formula, space group, system, theory, calculated minimum direct band gap [eV]
monoclinic K2 Nb1 O6 Ta1, Pm, +4.5% uniaxial strain along [001], PBE, 2.558